| compound | space group | method | result |
|---|---|---|---|
| AlSi4C4N | Pmc2_1 | r2SCAN | crystallographic density Dx 3.23 g/cm3; signed distance to the hull of all other phases (positive above) 17 meV per atom; E_coh per atom 6.30 eV atom⁻¹ |
| L10 FePd | - | r2SCAN | crystallographic density Dx 9.84 g/cm3; signed distance to the hull of all other phases (positive above) 8 meV per atom; E_coh per atom 4.50 eV atom⁻¹; total density of states (TDOS) at EF 0.61 per eV per atom |
| Cs3Bi2V2O8(AsO4) | C2/c | PBEsol | crystallographic density Dx 5.62 g/cm3; signed distance to the hull of all other phases (positive above) 3 meV per atom |
| MgSnAsP | I2_12_12_1 | r²SCAN+rVV10 | crystallographic density Dx 3.97 g/cm3; signed distance to the hull of all other phases (positive above) 3 meV per atom; E_coh per atom 3.37 eV atom⁻¹ |
| TiTaCNBr2 | Pmm2 | r2SCAN | crystallographic density Dx 5.72 g/cm3; signed distance to the hull of all other phases (positive above) 173 meV per atom; E_coh per atom 5.68 eV atom⁻¹; total density of states (TDOS) at EF 0.01 per eV per atom |
| RbNbO2 | Pma2 | r²SCAN+rVV10 | crystallographic density Dx 3.99 g/cm3; signed distance to the hull of all other phases (positive above) 48 meV per atom; E_coh per atom 5.63 eV atom⁻¹; total density of states (TDOS) at EF 0.21 per eV per atom |
| Al6Sb4Te3 | Cc | r²SCAN+rVV10 | crystallographic density Dx 4.35 g/cm3; signed distance to the hull of all other phases (positive above) 2 meV per atom; E_coh per atom 3.51 eV atom⁻¹ |
| RaIn4Te7 | Pc | r2SCAN | crystallographic density Dx 5.56 g/cm3; signed distance to the hull of all other phases (positive above) 25 meV per atom; E_coh per atom 2.97 eV atom⁻¹ |
| Li2ScZr4Se8 | C2/m | r2SCAN | crystallographic density Dx 5.51 g/cm3; signed distance to the hull of all other phases (positive above) 62 meV per atom; E_coh per atom 4.93 eV atom⁻¹; total density of states (TDOS) at EF 0.42 per eV per atom |
| Bi2InTe4 | R-3m | optB86b-vdW | crystallographic density Dx 7.45 g/cm3; total density of states (TDOS) at EF 0.568 per eV per atom |
| NaGeB3 | R-3m | r2SCAN | crystallographic density Dx 3.45 g/cm3; signed distance to the hull of all other phases (positive above) 26 meV per atom; E_coh per atom 4.81 eV atom⁻¹ |
| SrLaRu2O6 | Pmn2_1 | r2SCAN | crystallographic density Dx 7.08 g/cm3; signed distance to the hull of all other phases (positive above) 16 meV per atom; E_coh per atom 5.76 eV atom⁻¹; total density of states (TDOS) at EF 0.34 per eV per atom |